β-N4Si3, carbon in an interstitial position (C_{i}), net spin 1 μB at charge +1 and 2 μB at charge 0, in a metastable form at charge +1 by DD-r2SCAN (remark: the carrier changes its orbital on the way; one vibration describes it poorly; from an extrapolated curve; such barriers missed their lab check, and real ones can be far lower) -> Marcus barrier for electron capture in charge state +1 1.02 eV, classical hole-capture energy barrier from the crossing of the configuration-coordinate curves, initial charge 0 0.05 eV, non-radiative hole-capture barrier by Marcus theory, starting from charge state 0 0.08 eV
InGaZnO4 with an amorphous structure, Ga atom (bonded to 4 O; 3.84 Å from the defect) at interstitial H (charge -1; as H on metal; nearest metals Zn at 1.7 Å, In at 1.9 Å, Zn at 2.7 Å, In at 2.9 Å and Ga at 3.3 Å) by r²SCAN (remark: not checked against measurements; a learned potential made the glass; usually not the lowest form at this charge; includes a lasting rearrangement of the glass; without the cell's charged background, about 0.2 eV higher per unit of positive charge; with the core hole its sign may differ) -> initial-state contribution to the Ga 1s binding energy shift from the average over Ga atoms in the defect-free film -0.29 eV, initial-state Ga 1s core-level binding energy shift relative to the same atom in the defect-free structure -0.23 eV
phosphosilicate glass with one P to eight Si (modelled as Si32P4O74), one HF molecule by transition-state theory on r2SCAN on r2SCAN+rVV10 geometries (remark: not checked against measurements; the glass is a bond-switching model; may hold only below about 10^-1 Pa; uncertain by an order of magnitude or more; a real film may be far more permeable; in some cells a lower path may be missing) -> 5-cell median of log₁₀ permeability at 25 °C in the dilute limit, with permeability in mol·m/(m²·s·Pa) -16.6
SiH2OC(CH3)(CHC(CH3)(O))* on Ir(111) by rev-vdW-DF2 (remark: a pose with a barely broken bond is lower; some starts fell apart, so it may be short-lived) -> Bader net charge Q_ads 0.09 e, adsorption-induced work function change at a coverage of one adsorbate per 1.03 nm² -1.26 eV, largest harmonic frequency of the adsorbed species 3056 1/cm
pristine W(110), surface W atom (bonded to H and 10 W; level with the adsorbate-free surface's top heavy atom; one of 6 alike) beside reacted AsH3 (split into As (on W) and 3 × H (on W)), coverage 0.88 per nm² by PBEsol ΔSCF on r2SCAN+rVV10 geometries (remark: its lab check passed, but had no case like this; other products may be lower) -> Fermi-referenced W 4f7/2 XPS binding energy calibrated to a single measured peak 31.19 eV, EB(W 4f7/2) − EB(substrate W 4f7/2) -0.20 eV
bare Cu(111), reaction HfCp(NMe2)3 → C11H22HfN3* + H* (by C-H scission; HfCp(NMe2)3 = (cyclopentadienyl)tris(dimethylamido)hafnium) at a full inhibitor layer of hexanethiol (bound by HexSH → C6H13S* + ½ H2; 6.1 per nm²), less one molecule per cell,, 1.48 nm² cell, gas at 10 Pa by transition-state theory on rev-vdW-DF2//r2SCAN+rVV10 (remark: not checked against measurements; a lower path may exist; a surface atom is drawn up, over an unknown barrier; from a constrained structure, not a true saddle; with estimated vibrations) -> Arrhenius Ea of the reaction from the adsorbed state at 250 °C 3.75 eV, base-10 logarithm of the unimolecular rate constant from the adsorbed state in s⁻¹ at 250 °C -23.4, log10 of the reaction probability at 250 °C -38.5
silicon adatom layer on the aluminum-terminated (001) surface of θ-CuAl2, 1.46 nm² cell by RPBE//rev-vdW-DF2 (remark: not checked against measurements; at best metastable in rev-vdW-DF2) -> adsorbate formation energy averaged over the layer, 16.4 nm⁻², with chemical potentials set by SiH4(g) and H2(g) 0.25 eV, adsorbate formation energy averaged over the layer, 17.8 nm⁻², with chemical potentials set by SiH4(g) and H2(g) 0.31 eV
amorphous mixed oxide of indium, gallium and zinc in the atomic proportions 5:1:3, O atom (bonded to 2 In, 1 Ga and 1 Zn; 2.65 Å from the defect) at an O vacancy (charge +2; the missing O was bonded to 3 In; nearest metals In at 2.1 Å, In at 2.4 Å, In at 2.5 Å, Ga at 3.1 Å and Zn at 3.5 Å) by LAK on r2SCAN geometries (remark: such values missed their lab check; a learned potential made the glass) -> C_Q (e²qQ/h) of ¹⁷O 2.95 MHz
CCHCHC adsorbed on CN-precovered Ru(0001) with 2.0 CN per nm², 1.02 nm² cell by optB88-vdW//rev-vdW-DF2 (remark: the same calculation in rev-vdW-DF2 missed its lab check on clean surfaces) -> formation energy relative to CH4(g) and H2(g) 3.66 eV, adsorption energy penalty vs. the clean surface (positive = weaker binding) 0.11 eV
α-quartz O2Si, carbon on the oxygen site (C_{O}), net spin 1 μB at charge +1 and 2 μB at charge 0, in a metastable form at charge 0 by HISS (remark: one charge is never the lowest (negative U); from an extrapolated curve; such values missed their lab check) -> E(q = 0, Req of q = +1) − E(q = 0, Req of q = 0) 3.28 eV
amorphous mixed oxide of indium, gallium and zinc in the atomic proportions 2:1:2, In atom (bonded to 6 O at 2.09 to 2.61 Å), defect-free, quenched sample 3 by HSE06 on r2SCAN geometries (remark: such values missed their lab check, which had only other elements; a learned potential made the glass) -> ¹¹⁵In C_Q -258 MHz
rupture of the Si–O bond of the HSQ model compound SiH2(OSiH3)–OSiH3 by the F⁻ anion in aqueous media, 3 further explicit waters, etchant at 1 mol/L, associative path by DLPNO-CCSD(T)/CBS//B3LYP-D4 plus ωB97M-V/SMD solvation (remark: this method missed its lab check; the change with temperature is unreliable; rough, as its top isn't a saddle) -> log₁₀(k_TST/s⁻¹) per bond (80 °C, [etchant] = 1 M) -6.9
bare Mo(110), C atom (in C2H5; bonded to 2 H and C, and to 3 Mo of the surface) of reacted GaEt3 (split into C4H10Ga (on Mo) and C2H5 (on Mo)), coverage 0.89 per nm² by r2SCAN ΔSCF on r2SCAN+rVV10 geometries (remark: not checked against measurements; other products may be lower) -> core-level C 1s binding-energy shift (relative to C bonded to 2 H, C and Ga in gaseous GaEt3, after adding the adsorbate-free surface's work function) -0.25 eV, initial-state part of the C 1s shift (relative to C bonded to 2 H, C and Ga in gaseous GaEt3, after adding the adsorbate-free surface's work function) 2.57 eV, final-state (screening) part of the C 1s shift (relative to C bonded to 2 H, C and Ga in gaseous GaEt3, after adding the adsorbate-free surface's work function) -2.82 eV
gaseous IrCl(NH2)⁺, cation of: amidochloroiridium by ωB97M-V//ωB97X-D3(BJ) -> spin multiplicity of the ground state 3
O-deficient site (V_O) with 2 H added, close to the a-Al2O3/a-SiO2 interface, 0.6 Å into the amorphous Al2O3 from interface 1 by HISS (remark: one site in one model; shallow levels aren't counted; the passivant doesn't stay bonded at the defect; includes a wider rearrangement of the stack; its depth differs with its charge) -> energetically favored charge state with the Fermi level at the top of the valence band of amorphous Al2O3 4 e, equilibrium charge state at EF = EC in a-Al2O3 0.00 e
BNi4Y (space group P6/mmm, No. 191), (10-11) top surface, current in that plane and perpendicular to [-12-10], single crystal with fully diffuse surfaces by r2SCAN + a Boltzmann size-effect model (remark: not checked against measurements; its bulk resistivity comes from a calculation that missed its lab check) -> 295 K resistivity of a 5 nm-thick film 34.8 μΩ-cm, 295 K resistivity of a 10 nm-thick film 24.9 μΩ-cm, 295 K resistivity of a 20 nm-thick film 19.7 μΩ-cm
α-Al2O3(0001) surface without adsorbates, gain peak (mostly the C-H stretch of CH3 bonded to N; the 2nd highest in wavenumber of 3 such) in the infrared difference spectrum (after less before, reacting groups only, field normal to the surface, 20 cm-1 line width) of the step SiMe3(NMe2) → SiMe3* + NMe2*, 1.4 nm² cell by r2SCAN+rVV10 (remark: such values missed their lab check in r2SCAN+rVV10; the product may have lower forms) -> vibrational frequency in the harmonic approximation 2924 1/cm
gas-phase dissociative electron attachment e⁻ + TeH(tBu) → TeH⁻ + tBu by ωB97M-V//ωB97X-D3(BJ) (remark: not checked against measurements) -> thermochemical threshold at 0 K -0.02 eV
surface-hydroxylated m-HfO2(-111) (2.3 OH_t and 2.3 OH_br per nm²), surface Hf atom (bonded to 6 O, and to I of the adsorbate; 1.5 Å below the adsorbate-free surface's top heavy atom) beside reacted HI (split into I (on Hf) and H (on O)), coverage 0.76 per nm² by HSE06 ΔSCF on r2SCAN+rVV10 geometries (remark: its lab check passed, but had no case like this; other products may be lower; less sure for a transition metal in a compound) -> EB(Hf 4f7/2) − EB(substrate Hf 4f7/2) 0.03 eV
amorphous Al2O3 between Mo(110) electrodes with 6.2 more O per nm², O atom (bonded to 3 Al at 1.95 to 2.02 Å and 2 Mo at 2.41 to 2.50 Å; 2.7 Å from the defect's centre; 2.2 Å into the amorphous Al2O3 from the electrode's outer plane) at an O vacancy (1.2 Å outside the electrode's outer plane) in a stack by PBEsol ΔSCF on r2SCAN geometries (remark: atoms' shifts narrowly missed their lab check; one small model of the interface; the stack has a lower, rebuilt form; the oxide's binding energies are probably too high) -> XPS binding energy of O 1s with respect to the Fermi level, calibrated to a single experimental line 530.77 eV
bare silicon (001) wafer surface, 2×1 reconstructed, reaction AsH3(g) → AsH2* + H* (dissociative adsorption; AsH2 goes to the Si atom and H to the Sb atom) at the two atoms of one dimer (bare Si and bare Sb), 2.36 nm² cell by RPBE//r2SCAN+rVV10 (remark: not checked against measurements) -> energy of reaction, from isolated reactants to product -0.20 eV, ΔE_rxn from the separated reactants to the product, at the most favourable site found -0.47 eV
electron-induced dipolar dissociation of gaseous SiClI into Cl⁻ and SiI⁺ by B2GP-PLYP-D3(BJ)//ωB97X-D3(BJ) (remark: not checked against measurements) -> thermochemical threshold at 0 K 7.88 eV
one lithium atom on an unsupported, defect-free monolayer of 1H-MoSe2 by r2SCAN+rVV10 (remark: this method missed its lab check) -> binding energy at the global-minimum site with respect to the free atom, positive if bound 1.60 eV, relative energy of the permeation transition state (reference: isolated atom) 1.14 eV, most favorable site energy measured from bulk lithium 0.02 eV, formation energy of the pass-through transition state, referenced to bulk Li 2.76 eV
In2O3 with an amorphous structure, H atom (of a hydroxyl; nearest O at 0.995 and 1.71 Å; its O has In at 2.20 Å (which has 5 O), In at 2.21 Å (5 O), In at 2.62 Å (6 O)) at interstitial H (charge +1; as a hydroxyl; nearest metals In at 2.6 Å, In at 2.7 Å, In at 2.8 Å, In at 2.9 Å and In at 3.1 Å) by LAK on r2SCAN geometries (remark: such values missed their lab check, which had only other elements; a learned potential made the glass) -> C_Q(²H) 0.205 MHz, EFG asymmetry parameter η 0.07